{"compound": "Ta2NiS5 (tantalum nickel sulfide)", "space_group": "Cmcm, #63", "method": "LDA", "cell volume per atom [Å^3/atom]": 18}